{"compound": "Na2AgAs", "space_group": "Cmcm", "system": "(110) surface, ending in Na over As, from the bulk band edges", "method": "hybrid DFT (HSE06)", "valence band maximum below the vacuum level [eV]": 3.36}